According to WC, Pb2HfTiO6 in P4mm (remark: doubtful) has an average electron effective mass of 0.96 m₀. According to DFT-PBEsol, ordered Mg$_{0.5}$Cd$_{0.5}$WO$_4$ in P2, No. 3 (+1.2% [001] uniaxial strain) has an average electron effective mass of 2.53 m₀. At the WC level, Cd$_3$SeTe$_2$ in Imm2, No. 44 ((010)-plane biaxial strain: +0.75%) shows an average electron effective mass of 0.05 m₀. According to DFT-r2SCAN, a sheet of HfZrSiGeTe8 (+1% uniaxial strain along a shortest lattice vector) has an average electron effective mass of 0.33 m₀. According to DFT-PBE, VScCa$_2$O$_6$ in I4/m, No. 87 ((001)-plane biaxial strain: +1%) has an average electron effective mass of 0.99 m₀. According to DFT (LDA), a 2D sheet of CrCl$_3$ (chromium(III) chloride) has an average electron effective mass of 2.83 m₀. According to GLLB-SC, Ga$_5$InN$_6$ in Cm, No. 8 ((001)-plane biaxial strain: +2%) has an average electron effective mass of 0.14 m₀. At the DFT-PBE level, InSc$_2$YN$_4$ in I$\bar{4}$m2, No. 119 shows an average electron effective mass of 0.29 m₀. According to DFT-PBEsol, ordered CuIn$_{0.5}$Ga$_{0.5}$O$_2$ in P$\bar{3}$m1, No. 164 (-1% [0001] uniaxial strain) has an average electron effective mass of 0.48 m₀. According to DFT-PBEsol, otavite (CdCO3) in R-3c (+3% biaxial strain in the (0001) plane) has an average electron effective mass of 0.53 m₀. According to DFT-PBE, ZnCd$_2$Te$_3$ in Cm, No. 8 (-0.5% [001] uniaxial strain) has an average electron effective mass of 0.06 m₀. At the DFT-PBEsol level, Mg$_2$SiO$_4$ (magnesium orthosilicate) in P$\bar{3}$m1, No. 164 (+2% [0001] uniaxial strain) shows an average electron effective mass of 0.40 m₀. At the r²SCAN+D3(BJ) level, VNb$_2$TaO$_{10}$ in Pm, No. 6 (+1.5% uniaxial deformation along [100], cell otherwise fixed) (remark: doubtful) shows an average electron effective mass of 1.48 m₀. At the DFT-PBE level, Bi<sub>3</sub>AlO<sub>6</sub> in Imm2, #44 shows an average electron effective mass of 0.78 m₀. According to AM05, paraelectric strontium bismuth tantalate in I4/mmm, No. 139 (P = 4 GPa) has an average electron effective mass of 0.40 m₀. According to DFT-PBE, AgAlO$_2$ (silver aluminate) in R3m, No. 160 (P = 3 GPa) has an average electron effective mass of 0.32 m₀.